DFT results

GGA-PBEsol run on GeSSe in C2, No. 5, C2 ordering finished: effective mass of electrons = 0.61 m₀
GGA-PBEsol run on InAl4P5 in R3m, No. 160, uniaxially strained by -0.5% along [0001] finished: effective mass of electrons = 0.33 m₀
r²SCAN+D3(BJ) run on CsKGe2Br6 in Pm, No. 6, -3% strain along [100], no Poisson relaxation finished: effective mass of electrons = 0.53 m₀
GGA-PBEsol run on Mg3Zn5O8 in Cm, No. 8 finished: effective mass of electrons = 0.22 m₀
GGA-PBE run on TiSiSe4 in P2, No. 3 finished: effective mass of electrons = 0.84 m₀
DFT-LDA run on Pb2InTaO6 in P4/mmm (remark: doubtful) finished: effective mass of electrons = 0.43 m₀
r²SCAN run on Ba4HfZrPb2O12 in P4/mmm, No. 123 finished: effective mass of electrons = 0.20 m₀
GGA-PBEsol run on Cu2InGaO4 in P-3m1, No. 164, uniaxially strained by +1.2% along [1-100] finished: effective mass of electrons = 0.46 m₀
DFT-LDA run on ZrGeSiS6 in P2, No. 3 finished: effective mass of electrons = 0.99 m₀
LAK run on Ge3Si3N8 in C2 finished: effective mass of electrons = 0.36 m₀
GGA-PBEsol run on GaAlSb2 in Pmc21 finished: effective mass of electrons = 0.03 m₀
GGA-PBE run on LiTa3O8 in Pmmn, No. 59 finished: effective mass of electrons = 1.05 m₀
GGA-PBEsol run on AsSbSTe2 in Cm (remark: doubtful: the gap is so narrow that the bands may be inverted) finished: effective mass of electrons = 0.42 m₀
GGA-PBE run on Cs2SrZnBr6 in I4/m, No. 87 finished: effective mass of electrons = 0.35 m₀
r²SCAN run on YSc2AlN4 in Cm, No. 8, +1.5% (100) biaxial strain finished: effective mass of electrons = 0.32 m₀
PBE+D3+SOC run on AgCu5I6 in Pm, No. 6, uniaxially strained by -0.75% along [010] finished: effective mass of electrons = 0.16 m₀
GGA-PBEsol run on Pb3HfTi2O9 in P4mm finished: effective mass of electrons = 0.81 m₀
mBJ run on KBe2BO3F2 in R32, No. 155, +1.6% strain along [11-20], no Poisson relaxation finished: effective mass of electrons = 0.69 m₀
GGA-PBE run on RbLiF2 in C2/c finished: effective mass of electrons = 0.54 m₀
DFT-LDA run on CuAlBr4 in Cmmm finished: effective mass of electrons = 0.27 m₀
r²SCAN run on Ga2Al3As5 in I-4m2, No. 119, 6 GPa (remark: doubtful) finished: effective mass of electrons = 0.33 m₀
PBE+D3(BJ) run on CuGaAsCl in I212121, No. 24, 4 GPa finished: effective mass of electrons = 0.10 m₀
GGA-PBE run on LuNbO4 in P-4m2 (remark: doubtful) finished: effective mass of electrons = 0.61 m₀
GGA-PBEsol run on CaFe2TiO6 in R3 (remark: doubtful) finished: effective mass of electrons = 4.77 m₀